DFT results

| Formula | Case | Method | Remark | Thermodynamic transition level ε(+2/+1) relative to the 4H-SiC valence band maximum [eV] |
|---|---|---|---|---|
| an O vacancy with added NH near the interface of SiO2 on the polar faces of 4H-SiC | 0.7 Å into the amorphous SiO2 from interface 2, the C face, (000-1), of 4H-SiC against SiO2 | TASK | one site in one model; one charge is only metastable; the passivant doesn't stay bonded at the defect; the same calculation in HSE06 missed its lab check | -1.90 |